Computed values

hybrid DFT (HSE06) predicts that B on Si's site next to interstitial H in α-quartz SiO2 (P3221) (net spin 1 μB at charge +1 and 0 μB at charge 0) (remark: one vibration describes it poorly; from an extrapolated curve; such barriers missed their lab check, and real ones can be far lower) has a classical capture barrier from the configuration-coordinate curves (hole capture at charge 0) of 0.32 eV and a Marcus capture barrier (hole capture at charge 0) of 0.31 eV. DD-r2SCAN gives the H–vacancy complex (H<sub>i</sub>–Va<sub>O</sub>) in β-Ga<sub>2</sub>O<sub>3</sub> (#12) (3-coordinate O site, mean O–Ga bond length 1.91 Å, spin-only moments 0 μB (charge +3) and 1 μB (charge +2), charge +3 in a higher-lying local minimum) (remark: it has rearranged away from the named sites; one charge is never the lowest (negative U); the pair isn't bound at some charges; one vibration describes it poorly; the host also self-traps holes; such barriers missed their lab check, and real ones can be far lower) a classical capture barrier from the configuration-coordinate curves (hole capture at charge +2) of 0.39 eV. hybrid DFT (HSE06) predicts that an As substitutional on O in monoclinic HfO<sub>2</sub> (#14) (3-coordinate O site, mean O–Hf bond length 2.08 Å, spin-only moments 1 μB (charge +2) and 0 μB (charge +1), charge +1 in a higher-lying local minimum) (remark: it has rearranged away from the named sites; one charge is never the lowest (negative U); such barriers missed their lab check, and real ones can be far lower) has a classical capture barrier from the configuration-coordinate curves (electron capture at charge +2) of 1.19 eV and a Marcus capture barrier (electron capture at charge +2) of 1.14 eV. DFT (r2SCAN) gives a N substitutional on O in ZnO (M<sub>tot</sub> = 2 μ_B at q = +1, M<sub>tot</sub> = 1 μ_B at q = 0) (remark: one charge is never the lowest (negative U); one charge would lose its carrier to a band; from an extrapolated curve; such barriers missed their lab check, and real ones can be far lower) a classical capture barrier from the configuration-coordinate curves (electron capture at charge +1) of 0.97 eV, a Marcus capture barrier (electron capture at charge +1) of 1.07 eV and a Marcus capture barrier (hole capture at charge 0) of 0.13 eV.